According to r²SCAN+rVV10, the etch step F2(g) → F (on a further Si and a further Si) + F (on the site's neighbour Si), with the surface's Si-Si parted (the first reaction of F2 near the Si-Si dimer bond of (*O)2(*SiF)SiF; O inserted in two of its back bonds) on (2×1) Si(100) with one fluorine atom chemisorbed on each atom of the surface dimers (supercell cross-section 1.18 nm²) (remark: its k-points omit Γ, so the gap may be too wide) has a calculated initial thin-slab band gap including surface states of 1.55 eV, a calculated thin-slab band gap including surface states at the transition state of 0.34 eV and a calculated post-reaction thin-slab bandgap (products adsorbed, surface states included) of 1.25 eV.
According to HSE06-D3(BJ)//r²SCAN+rVV10, the reaction O-ZrCl3* + H → O-ZrCl2* + HCl (ligand's removal by a hydrogen atom; following O-H* + ZrCl4 → O-ZrCl3* + HCl; the grafted Zr is bonded to one O and one OH of the surface) on α-cristobalite SiO2(101) with 4.9 single silanols per nm² (1.63 nm² cell) has a calculated band gap of the thin slab before the reaction step (surface states included) of 5.75 eV, a highest occupied orbital energy E_HOMO of the unreacted slab (vacuum level at zero) of -8.90 eV, a slab LUMO energy relative to vacuum before the reaction step of -3.15 eV, a calculated band gap of the thin slab at the transition state (surface states included) of 2.33 eV, a calculated thin-slab band gap with surface states for the product surface after any gaseous product has desorbed of 2.52 eV and a post-reaction HOMO level of the slab relative to E_vac (any gaseous by-product removed) of -4.94 eV.